{"compound": "La2Mg6Si3", "space_group": "P31m, No. 157", "system": "neutral silicon on the magnesium site (7-fold site), relative to the pure elements, supercell of 66 atoms", "method": "r2SCAN+SOC", "remark": "doubtful: it includes the strain energy of another functional's geometry", "formation energy [eV]": 1.2}
{"compound": "Y2SiS", "space_group": "I41/amd, No. 141", "system": "neutral sulfur self-interstitial, relative to the pure elements, supercell of 32 atoms", "method": "DFT-r2SCAN", "formation energy [eV]": 0.4}
{"compound": "ordered Sn0.2Si0.8", "space_group": "Cm, No. 8", "system": "neutral silicon self-interstitial, tin-rich, 30 atoms/cell", "method": "DFT (LDA)", "remark": "doubtful: it includes the strain energy of another functional's geometry", "formation energy [eV]": 2.4}
{"compound": "ordered Cd0.5Zn0.5Se0.25Te0.75", "space_group": "Pm, No. 6", "system": "neutral oxygen in an interstitial position, relative to the pure elements, supercell of 32 atoms", "method": "r2SCAN+D4", "formation energy [eV]": -0.4}
{"compound": "Ga4PAs2Sb", "space_group": "Amm2", "system": "neutral Ga vacancy (next to 2 As and 2 Sb), 32-atom cell, from the pure elements", "method": "r2SCAN+SOC", "remark": "doubtful: it includes the strain energy of another functional's geometry", "formation energy [eV]": 2.1}
{"compound": "ordered SrMg0.25Zn0.75", "space_group": "Pmm2, No. 25", "system": "neutral zinc monovacancy (7-fold site), relative to the pure elements, supercell of 32 atoms", "method": "optPBE-vdW", "remark": "doubtful: it includes the strain energy of another functional's geometry", "formation energy [eV]": 0.8}
{"compound": "Mn2LaBSi2", "space_group": "P4/mmm, No. 123", "system": "neutral silicon on the boron site, relative to the pure elements, supercell of 24 atoms", "method": "DFT-r2SCAN", "remark": "doubtful: the cells may be in different spin or electronic states, so their differences needn't come from the stated change", "formation energy [eV]": 1.8}
{"compound": "ZnNi6Ru", "space_group": "P4/mmm, No. 123", "system": "neutral ruthenium monovacancy, relative to the pure elements, supercell of 32 atoms", "method": "WC", "remark": "doubtful: it includes the strain energy of another functional's geometry", "formation energy [eV]": 1.4}
{"compound": "Al3NAsSb", "space_group": "Cm", "system": "neutral N vacancy (site 1 of 2), 36-atom cell, from the pure elements", "method": "vdW-DF2", "remark": "doubtful: it includes the strain energy of another functional's geometry", "formation energy [eV]": 2.0}
{"compound": "Pd9ZrCa2", "space_group": "P4/mmm, No. 123", "system": "neutral zirconium self-interstitial, relative to the pure elements, supercell of 24 atoms", "method": "TM", "remark": "doubtful: it includes the strain energy of another functional's geometry", "formation energy [eV]": 1.8}
{"compound": "Ca3Cu2Zn2P4", "space_group": "P-3m1", "system": "neutral Ca vacancy (next to 6 Cu and 6 P), 33-atom cell, from the pure elements", "method": "PET-MAD-S 1.6 (machine-learned potential)", "formation energy [eV]": 3.9}
{"compound": "ordered Si0.5Ge0.25Sn0.25", "space_group": "I212121, No. 24", "system": "neutral silicon on the tin site, relative to the pure elements, supercell of 32 atoms", "method": "optB88-vdW", "remark": "doubtful: it includes the strain energy of another functional's geometry", "formation energy [eV]": -0.4}
{"compound": "VNbI6", "space_group": "P-31m, No. 162", "system": "neutral niobium on the iodine site, relative to the pure elements, supercell of 24 atoms", "method": "r2SCAN+D3(BJ)", "formation energy [eV]": 4.1}
{"compound": "ordered Cs0.5Rb0.5CaBi", "space_group": "P4mm, No. 99", "system": "neutral calcium monovacancy, relative to the pure elements, supercell of 24 atoms", "method": "AM05", "remark": "doubtful: it includes the strain energy of another functional's geometry", "formation energy [eV]": 3.3}
{"compound": "ordered In0.5Al0.5P0.5Sb0.5", "space_group": "P3m1, No. 156", "system": "neutral antimony on the phosphorus site, relative to the pure elements, supercell of 36 atoms", "method": "MS-B86bl", "remark": "doubtful: it includes the strain energy of another functional's geometry", "formation energy [eV]": 0.3}
{"compound": "Ir5La2B4", "space_group": "Fmmm, No. 69", "system": "neutral boron monovacancy, relative to the pure elements, supercell of 33 atoms", "method": "DFT-r2SCAN", "formation energy [eV]": 1.1}